Task: estimate the hybrid DFT (HSE06) result for tetragonal WPtNi (#129).
Answer: net moment 0.36 μB/atom